{"compound": "Al2WO5", "space_group": "P21/c", "method": "hybrid DFT (HSE06)", "net spin moment [Bohr magnetons per atom]": 0.00}
{"compound": "BaCoN", "space_group": "P42/mmc", "method": "DFT (r2SCAN)", "net spin moment [Bohr magnetons per atom]": 0.00}
{"compound": "Hf4Zr3N", "space_group": "P6322", "method": "DFT (PBEsol)", "net spin moment [Bohr magnetons per atom]": 0.00}
{"compound": "Sr5Ru3", "space_group": "R-3m", "method": "DFT (r2SCAN)", "net spin moment [Bohr magnetons per atom]": 0.09}
{"compound": "BaCuO2", "space_group": "Cmcm", "method": "hybrid DFT (HSE06)", "net spin moment [Bohr magnetons per atom]": 0.25}
{"compound": "Ba3Zn3Bi4", "space_group": "I-43d", "method": "DFT (r2SCAN)", "net spin moment [Bohr magnetons per atom]": 0.00}
{"compound": "NaSbN2", "space_group": "Pna21", "method": "DFT (r2SCAN)", "net spin moment [Bohr magnetons per atom]": 0.00}
{"compound": "K2LiAsF6", "space_group": "Pmmn", "method": "DFT (r2SCAN)", "net spin moment [Bohr magnetons per atom]": 0.00}
{"compound": "PdSi6", "space_group": "P3m1", "method": "DFT (r2SCAN)", "net spin moment [Bohr magnetons per atom]": 0.00}
{"compound": "ordered Mg0.5Zn2.5Ir", "space_group": "Pmm2", "method": "DFT (r2SCAN)", "net spin moment [Bohr magnetons per atom]": 0.00}
{"compound": "Ti8Si", "space_group": "P6/mmm", "method": "DFT (r2SCAN)", "net spin moment [Bohr magnetons per atom]": 0.00}
{"compound": "MnFeGa", "space_group": "P63/mmc", "method": "DFT (r2SCAN)", "net spin moment [Bohr magnetons per atom]": 2.00}